Calculated properties

amorphous In-Ga-Zn oxide (In:Ga:Zn = 2:1:2), O atom (bonded to 3 In and 1 Zn; 2.94 Å from the defect) at interstitial H (charge -1; as a hydroxyl; nearest metals In at 2.6 Å, Zn at 2.7 Å, In at 2.7 Å, In at 2.7 Å and In at 2.8 Å) by DFT-r2SCAN (remark: not checked against measurements; a learned potential made the glass; it may ionize in a larger cell; metals trap two of the electrons, and in HSE06 such forms are almost never as stable as charge +1; includes a lasting rearrangement of the glass; without the cell's charged background, about 0.2 eV higher per unit of positive charge; with the core hole its sign may differ) -> O 1s XPS binding energy shift (initial-state approximation) referenced to the mean of all O sites in the defect-free film -0.42 eV, initial-state chemical shift of the O 1s XPS binding energy from the same atom's defect-free value -0.08 eV
zinc-blende gallium(III) arsenide (space group F-43m), missing Ga atom, charge 0, spin 3/2, about C3v symmetry, nucleus: Ga with 4 As at 2.45 to 2.47 Å, 4.63 Å from the atom with the most spin, mean of 6 alike by PBEsol on HSE06 geometries (remark: not a gapped ground state in this method; the isotropic part lacks core polarization) -> Fermi contact term for ⁶⁹Ga -1.42 MHz, ⁶⁹Ga anisotropic hyperfine parameter b (A∥ = a + 2b) 2.13 MHz
an adlayer of atomic Al on Al/Co-terminated CoAl(110), 0.91 nm² cell by rev-vdW-DF2 -> work function Φ at 1.1 nm⁻² 4.62 eV, layer-averaged Bader charge of the adsorbates at a surface density of 1.1 nm⁻² 0.82 e, work function Φ at 4.4 nm⁻² 4.44 eV, layer-averaged Bader charge of the adsorbates at a surface density of 4.4 nm⁻² 0.72 e, work function Φ at 6.6 nm⁻² 4.49 eV, layer-averaged Bader charge of the adsorbates at a surface density of 6.6 nm⁻² 0.69 e
α-In2Se3-like monolayer Ga2S3, -1% in-plane biaxial strain, relaxed starting from a polar phase, metal coordination number 4 in the lower sublayer and 6 in the upper by PBEsol with spin-orbit coupling (remark: not checked against measurements) -> valence band edge position E_V relative to E_vac above the slab (at 0.27 of the path from Γ to M) -6.710 eV, conduction band minimum at M relative to the top vacuum level -4.992 eV
a single Ru adatom on bare cubic TaN(100), distorted, unreacted with the surface by RPBE (remark: the same calculation in r2SCAN+rVV10 missed its lab check; rests on an intact structure that is metastable against reacting with the surface; a soft, vacancy-free slab, unlike the real crystal) -> energy required to remove the adatom from the surface to vacuum as a free atom 3.95 eV
ZrSiO4 (zirconium orthosilicate) (space group I41/amd), missing Zr atom, charge +1, spin 1/2, about C1 symmetry, nucleus: O with 2 O at 1.42 to 1.43 Å, part of the defect, 2.97 Å from the atom with the most spin by DD-PBE0 on HSE06 geometries (remark: the state is in doubt) -> isotropic hyperfine interaction with the oxygen-17 nucleus 0.35 MHz, ¹⁷O anisotropic hfi parameter (A∥ − a)/2 -0.35 MHz, nuclear quadrupole coupling constant of ¹⁷O 25.5 MHz, atomic spin population (Voronoi partitioning) 0.000 electrons
HexSH adsorbed on bare W(110), 0.88 intact molecules per nm² by rev-vdW-DF2 (remark: the same calculation in r2SCAN+rVV10 missed its lab check; at best metastable, as a reacted form is lower in r2SCAN+rVV10) -> E_slab+ads − E_slab − E_ads,free -2.04 eV
clean Si(001)-2×1, with one As atom just under the site, reaction AsH3(g) → AsH2* + H* (dissociative adsorption) at the two atoms of one dimer (bare Si and bare Si), 2.36 nm² cell by r²SCAN+rVV10 (remark: not checked against measurements) -> E_ads of the unreacted molecule (negative = bound) -0.97 eV, ΔE_rxn from the separated reactants to the product -2.34 eV
H-Si(111) surface with each top Si atom singly terminated, etch step (*Si)GeHCl2 + HF(g) + H2O(g) → *SiH + GeHCl2F(g) + H2O(g) (HF breaking the last Ge-Si back bond, with H2O as the proton's relay), simulation box with 1.15 nm² in-plane area by HSE06-D3(BJ)//r²SCAN+rVV10 (remark: its k-points omit Γ, so the gap may be too wide) -> lowest unoccupied energy level of the slab relative to vacuum after the reaction step and removal of any gaseous product -3.42 eV
Σ5 (001) twist grain boundary in diamond-cubic C by DFT-HSE06 (remark: not checked against measurements) -> specific grain boundary energy 4.996 J/m²
the reaction Ti(CH3)2(Cp)* → Ti(CH3)2* + (Cp)* on Si-terminated C49-TiSi2(021) (axes a < c < b) by r²SCAN+rVV10//rev-vdW-DF2 (remark: this method puts whole depositions too far uphill; a bond is so stretched that an adsorbate may be little more than its pieces) -> ΔE_rxn (species adsorbed separately) 0.44 eV
surface reaction CH2OH_ads → CHOH_ads + H_ads on Al3Sc(111), Al/Sc termination by harmonic transition-state theory on rev-vdW-DF2 (remark: this method missed its lab check on barriers) -> log10 of the rate constant of the forward reaction in s⁻¹ at 200 °C 1.8, log10 of the rate constant of the forward reaction in s⁻¹ at 300 °C 3.7, log10 of the rate constant of the forward reaction in s⁻¹ at 400 °C 5.1, base-10 logarithm of the per-site reverse rate constant in s⁻¹ at 300 °C and unit coverages 2.0
Cl_i in a-InGaZnO4, site that at charge -1 holds Cl as chloride bridging three Zn cations at 2.30, 2.51 and 2.68 Å, Fermi energy at the conduction band bottom, half of one Cl2 molecule as reference by DD-PBE0 (remark: a learned potential made the glass; not checked against measurements; one site in one model) -> formation energy in charge state -1 -0.75 eV
one Ru atom on free-standing monolayer 1H-MoS2 with three empty S columns about one ring, at the transition state for passing through by r²SCAN+rVV10 -> d_⊥ from the sheet mid-plane 0.00 Å, atoms-in-molecules (AIM) charge on Ru -0.29 e, Hirshfeld moment on Ru 0.57 μ_B, total spin magnetic moment 0 μ_B, shortest Ru–Mo distance d_min 2.27 Å, deformation energy of the sheet 1.64 eV
rutile TiO2 (space group P42/mnm), W on Ti's site, charge +2 by DFT-r2SCAN (remark: such values missed their lab check, which had only other elements) -> initial-state Ti 2p core-level binding-energy shift relative to the perfect crystal, averaged over 2 atoms 3.0 Å from the defect center 0.06 eV
gas-phase reaction TiCl3I⁻ → TiCl2I + Cl⁻ by ωB97M-V//ωB97X-D3(BJ) (remark: not checked against measurements; unsure, as CCSD(T) disagrees) -> energy change on dissociation at 0 K 3.27 eV